Simulation summary

1. surface reaction Ta(CH3)3Cl2(ad) → Ta(CH3)2Cl2(ad) + CH3(ad) on Si-terminated TaSi2(10-12) after deposition of 11.8 Si atoms/nm², simulation cell of 1.53 nm² in the surface plane: optB88-vdW//rev-vdW-DF2 (remark: the same calculation in rev-vdW-DF2 missed its lab check on clean surfaces' barriers; the surface itself rearranges; no saddle, as the path falls straight to the products; further bonds break past the saddle) ΔE_max of the proposed path vs. adsorbed reactant 0.16 eV, barrier along the proposed path, relative to the gas-phase reactant -0.72 eV
2. post-reaction complex of the ligand exchange Ta(CH3O)5 + SiH2Cl2 → Ta(CH3O)4Cl + SiH2ClOCH3 in the gas phase, spin singlet: ωB97X-D3(BJ) S − S(separated reactants) at 298 K and 1 bar -203.6 J/(mol K), O···Si separation in the additional bonding contact between the reactants 1.92 Å, Mayer bond order of the additional O–Si bond between the two reactants 0.51, net Hirshfeld charge on the first reactant moiety 0.32 e
3. zirconium diboride (ZrB2) [P6/mmm, No. 191], interstitial lithium (Li_i) diffusion: r2SCAN (remark: not checked against measurements) barrier to migration parallel to the (001) plane 1.02 eV, migration energy for three-dimensional diffusion 1.92 eV
4. gaseous Ni(PF3)2, name: bis(trifluorophosphine)nickel: binary-encounter-Bethe (BEB) theory on Hartree-Fock orbitals with an ωB97M-V threshold (remark: not checked against measurements; its ionization threshold is unsure) ionization rate constant K_iz for Maxwellian electrons at T_e = 2 eV 2.8e-16 m³/s, ionization rate constant K_iz for Maxwellian electrons at T_e = 3 eV 1.8e-15 m³/s, ionization rate constant K_iz for Maxwellian electrons at T_e = 5 eV 1.1e-14 m³/s
5. amorphous gallium-zinc oxide (2:1 Ga:Zn), O atom (neighbours Ga at 1.89 Å (which has 4 O), Ga at 1.90 Å (4 O), Ga at 2.00 Å (5 O)), defect-free quenched configuration #7, spectral broadening 1 eV, measured ZnO peak used as the energy calibration standard: LAK with a full core hole on r²SCAN geometries (remark: not checked against measurements; a learned potential made the glass) cross section at the 1st of 3 maxima in the O K-edge NEXAFS spectrum 1.17 Mb, oxygen K-edge photoabsorption cross section at peak 2 of 3 1.34 Mb, O K-edge NEXAFS cross section at the 3rd of 3 maxima 0.60 Mb
6. amorphous-phase In2O3, one He atom, at one cell's bottleneck, in a ring of 5 In and 5 O atoms, centred 1.41 Å from the nearest atom of the undisturbed glass, closest contact He to O 2.04 Å: r²SCAN on r²SCAN+rVV10 geometries (remark: not checked against measurements; a learned potential made the glass; bonds of the glass change) permeation activation energy E_P (maximum along the most favorable pathway through the glass, measured from the free gas) 1.82 eV, diffusion barrier (highest point on the lowest-barrier path through the glass, relative to the lowest-energy site) 1.30 eV
7. α-cristobalite SiO2(101) with 4.9 single silanols per nm², band of the O-H stretch of OH bonded to Si (the higher in wavenumber of 2 such; one mode per cell) at the reacting site after the step O-SiMe3* + Al2Me6 → O-Al2Me5* + SiMe4 (earlier: SiMe3(NMe2) binds at O-H and loses NMe2 as HNMe2), 1.6 nm² cell: r²SCAN+rVV10 (remark: the product may have lower forms) average bond length for the stretching mode 0.960 Å, bond-projected interatomic force constant in Cartesian coordinates 50.6 eV/Å²
8. reaction between HCl and Sc(OH)2(NHScCl2(H2O))(H2O) in water yielding Sc(OH)2(NH2)(H2O) and ScCl3(H2O), 1 M in pure H2O, no dissociation, no explicit solvent waters: ωB97M-V/SMD//B3LYP-D4 (remark: checked against only a few measurements) G(products) − G(reactants) at 25 °C -87.2 kJ/mol, electronic energy of reaction -79.1 kJ/mol
9. cubic boron arsenide [F-43m, No. 216], Cd_B center: r²SCAN with HSE06 band edges (remark: a further charge may be stable; this method missed its lab check) most positive stable charge 0.00 e, lowest stable net charge -1 e
10. (OH + H)/Si0.5Ge0.5(100) (Si–OH and Ge–H on each dimer, alternate sides of the row), F atom (bonded to Si of the surface; one of 2 alike) of reacted F2 (split into 2 × F (on Si)), θ = 0.82 nm⁻²: HSE06 ΔSCF on r²SCAN+rVV10 geometries (remark: one random arrangement of the alloy; other products may be lower) F 1s binding energy (referenced to the vacuum level of the adsorbate-free surface, calibrated to one measured line) 690.58 eV
11. otherwise H-passivated Si(001)-(2×1) surface, band of the Ge-Si stretch of SiH3 bonded to Ge (one mode per cell) at the reacting site after the step Si2H6(g) → SiH3* + SiH3* (at neighbouring atoms of two dimers in one row (bare Si and bare Ge)), lateral cell size 2.4 nm²: PBEsol (remark: not checked against measurements; the product may have lower forms; less sure, as it couples to atoms that were held; rough, from few k-points) in-plane IR intensity per cell (x + y) 0.5 km/mol
12. CH3C(C)CH2 adsorbed on Al-terminated D023-ZrAl3(110): optB88-vdW//rev-vdW-DF2 (remark: the same calculation in rev-vdW-DF2 missed its lab check) reaction energy of formation from gaseous CH4 and gaseous H2 3.67 eV
13. Pca2₁ Hf0.5Zr0.5O2 with 6.25% Sn on the cation sites, (111) film, biaxial strain ε = +2%, one quasi-random cation arrangement in a Hf15Zr15Sn2O64 cell: r2SCAN (remark: not checked against measurements) lattice parameter a 5.340 Å, lattice parameter b 5.084 Å, unit-cell dimension along the c axis 5.110 Å
14. cobalt monosilicide (CoSi) [P2_13, No. 198], randomly placed interstitial C atoms, 6.2 defects per 100 lattice sites, initialized ferromagnetically: LDA on PBEsol geometries (remark: the interstitials may not be on their most stable site; a cell changed shape, which a film might not allow; not fully relaxed) average magnitude of the atomic magnetic moments 0.00 Bohr magnetons, largest absolute magnetic moment on any atom 0.00 Bohr magnetons
15. amorphous In-Ga-Zn oxide (In:Ga:Zn = 2:1:3), Zn atom (bonded to 5 O; 3.43 Å from the defect) at an O vacancy holding one H (charge +1; as H on metal; the missing O was bonded to 1 In, 1 Ga and 2 Zn; nearest metals Zn at 1.8 Å, Zn at 1.9 Å, In at 2.2 Å, Ga at 2.3 Å and Zn at 3.4 Å): HSE06 on r²SCAN geometries (remark: such values missed their lab check; a learned potential made the glass) ⁶⁷Zn NMR quadrupolar coupling parameter C_Q 25.9 MHz
16. amorphous indium-zinc oxide (2:1 In:Zn), O atom (bonded to 3 In and 1 Zn; 3.97 Å from the defect) at interstitial H (charge -1; as a hydroxyl; nearest metals In at 2.4 Å, In at 2.5 Å, Zn at 2.6 Å, In at 2.7 Å and In at 2.8 Å): r2SCAN (remark: not checked against measurements; a learned potential made the glass; it may ionize in a larger cell; metals trap two of the electrons, and in HSE06 such forms are almost never as stable as charge +1; includes a lasting rearrangement of the glass; without the cell's charged background, about 0.2 eV higher per unit of positive charge; with the core hole its sign may differ) initial-state oxygen 1s core-electron binding energy minus its mean value in the film without defects 0.08 eV, initial-state O 1s core-level shift (CLS) from the same atom's binding energy in the pristine structure -0.18 eV
17. B4 zinc oxide, C_O center, μ_tot(q = 0) = 2 μB, μ_tot(q = -1) = 1 μB: DD-r²SCAN (remark: from an extrapolated curve; such barriers missed their lab check, and real ones can be far lower) classical h⁺ capture barrier (CCD curve crossing, q_initial = -1) 1.26 eV
18. SiO2/4H-SiC(1-100) interface, O atom (bonded to 1 C at 1.56 Å and 2 Si at 1.71 to 1.76 Å; 1.8 Å from the defect's centre; 0.8 Å into the amorphous SiO2 from the interface) at a Si dangling bond (backed by three C) (charge +1; 0.6 Å into the 4H-SiC from the interface) in a stack: HSE06 ΔSCF (remark: atoms' shifts narrowly missed their lab check; one small model of the interface) O 1s core-electron binding energy shift (ΔCEBE), zeroed at the interior average of the amorphous SiO2 film without the defect 2.02 eV
19. amorphous gallium-zinc oxide (1:2 Ga:Zn), O atom (neighbours Zn at 1.97 Å (which has 4 O), Ga at 1.99 Å (4 O), Zn at 2.02 Å (4 O), Zn at 2.03 Å (4 O); 3.78 Å from the defect) at an O vacancy with one H 4.0 Å away (charge -1; as H on metal; the missing O was bonded to 1 Ga and 2 Zn; the metals nearest to the vacant site are Zn at 1.4 Å, Zn at 1.7 Å, Ga at 2.1 Å, Ga at 3.1 Å and Zn at 3.2 Å): HSE06 ΔSCF on r²SCAN geometries (remark: not checked against measurements; a learned potential made the glass; metals trap two of the electrons, and in HSE06 such forms are almost never as stable as charge +1; without the cell's charged background, about 0.2 eV higher per unit of positive charge) O 1s BE shift vs. mean O BE of the defect-free film -0.07 eV
20. amorphous indium-gallium oxide (1:5 In:Ga), O atom (neighbours Ga at 1.85 Å (which has 4 O), Ga at 1.89 Å (4 O), In at 2.13 Å (5 O); 2.38 Å from the defect) at an O vacancy (charge +2; the missing O was bonded to 1 In and 2 Ga; nearest metals Ga at 1.9 Å, In at 2.2 Å, Ga at 2.3 Å, Ga at 3.2 Å and Ga at 3.3 Å), convolved with a 1 eV broadening function, energies calibrated on the observed peak of ZnO: r²SCAN with a full core hole (remark: not checked against measurements; a learned potential made the glass) cross section at the 1st of 3 maxima in the O K-edge NEXAFS spectrum 1.16 Mb, oxygen K-edge photoabsorption cross section at peak 2 of 3 0.84 Mb, O K-edge NEXAFS cross section at the 3rd of 3 maxima 0.82 Mb
21. gas-phase oxidative addition of H2S to PtCl2(CO)2 to form PtH(SH)Cl2(CO)2: transition-state theory with Eckart tunneling on PBE0-D3(BJ)//ωB97X-D3(BJ) (remark: the same calculation in ωB97M-V missed its lab check on rates; may be far slower at low pressure) decadic logarithm of the reaction rate constant in cm³ per molecule per second at 100 °C in the high-pressure limit -34.4, decadic logarithm of the reaction rate constant in cm³ per molecule per second at 200 °C in the high-pressure limit -29.9, decadic logarithm of the reaction rate constant in cm³ per molecule per second at 300 °C in the high-pressure limit -27.0, decadic logarithm of the reaction rate constant in cm³ per molecule per second at 400 °C in the high-pressure limit -24.9
22. amorphous InGaZnO_x (In/Ga/Zn molar ratio 3/1/1), Zn atom (bonded to 4 O at 2.00 to 2.07 Å), quenched, defect-free, sample ID 5: r²SCAN with semicore states (remark: such values missed their lab check; a learned potential made the glass) ⁶⁷Zn NMR quadrupolar coupling parameter C_Q 10.0 MHz
23. In2O3 (Ia-3) with Nb on 1.56% of the In sites (4.8×10²⁰ cm⁻³), periodic array of neutral dopants, site beside 6 O, at the undoped r2SCAN lattice, site symmetry 2, no spin-orbit coupling: LAK on r²SCAN geometries (remark: not checked against measurements; the Fermi level is uncertain) Fermi level relative to the conduction band minimum 1.144 eV
24. adsorbate-free Co (0001) facet, surface Co atom (bonded to 9 Co, and to Cl and Mo of the adsorbate; 0.1 Å above the adsorbate-free surface's top heavy atom; one of 2 alike) beside the adsorbed product of the step MoCl3* → MoCl2* + Cl* (earlier: MoCl5 dissociates at its bond to Cl, then the fragment gives Cl to the face), θ = 1.19 nm⁻²: r²SCAN on r²SCAN+rVV10 geometries (remark: the product may have lower forms) ground-state partial charge on Co from Bader analysis 0.09 e, Bader atomic charge q(Co) in the core-hole final state, hole charge counted -0.03 e, local spin magnetic moment on Co in the ground state 1.83 Bohr magnetons, spin moment on the cobalt atom in the core-hole final state 0.50 Bohr magnetons